First-principles data

DD-r²SCANH with spin-orbit coupling run on PbPa2O6 (lead protactinium oxide) (space group P-31m) finished: calculated E_gap = 4.70 eV
r²SCAN+rVV10 run on ZrSeS (space group F-43m) finished: net magnetization = 0.00 Bohr magnetons per atom
r2SCAN run on TbScFe2Si4 (terbium scandium iron silicide) (space group P21/m), (100) slab, alternative termination, non-spin-polarized finished: work function Φ = 2.86 eV
r2SCAN run on Li3LaN2 (lithium lanthanum nitride) (space group Pmc21) finished: B0 = 73 GPa
G0W0 from r²SCAN (with r²SCAN's spin-orbit coupling added) run on Ca2HfZrO6 (calcium hafnium zirconium oxide) (space group P21/c) finished: calculated G0W0+SOC direct band gap = 6.52 eV, calculated direct QP gap minus fundamental QP gap (G_0W_0, SOC included) = 0.00 eV
HSE06 run on NaAg2Mg2Ga3S8 (space group Pc) finished: net magnetization = 0.00 Bohr magnetons per atom
r2SCAN run on Mg4Pd12B (space group Im-3m) finished: net magnetization = 0.00 Bohr magnetons per atom
HSE06 run on Ba4Hf3O9F2 (space group P4/nmm) finished: calculated E_gap = 4.87 eV
r²SCAN+rVV10 run on NaAgSnTe2 (space group Pnma), (201) surface finished: E_surf = 0.34 J/m2
SCAN run on β-SiB3 finished: net magnetization = 0.00 Bohr magnetons per atom
r2SCAN run on RbNaDy2O4 (rubidium sodium dysprosium oxide) (space group P63mc) finished: ionisation energy of a hydrogen-like donor = 45.54 meV, effective donor Bohr radius aD = 11.2 Å, effective static dielectric constant seen by a point charge = 14.0
r2SCAN run on SbB3O6 (space group R3) finished: shear modulus = 25 GPa, elastic modulus = 57 GPa
r²SCAN+rVV10 run on AgAlS2 (silver aluminum sulfide) (space group P-4m2), (113) slab finished: E_surf = 0.71 J/m2
r²SCAN+rVV10 run on Zn35PtTe36 (space group Pmm2) (remark: the magnetic order is undecided) finished: maximum on-site magnetic moment = 0.49 Bohr magnetons, saturation magnetic polarisation Js = 0.00 T, magnitude of the spin polarization at the Fermi level = 0.00 %, magnetic energy difference ΔE = E_other − EFM (lowest-energy other order) = -1 meV per magnetic atom
r²SCAN+rVV10 run on K2Ti3Te4 (space group C2/m) (remark: the magnetic order is undecided) finished: maximum on-site magnetic moment = 1.26 Bohr magnetons, saturation magnetic polarisation Js = 0.00 T, magnitude of the spin polarization at the Fermi level = 0.00 %
r²SCAN+rVV10 run on zinc-blende InN, (111) slab finished: E_surf = 2.36 J/m2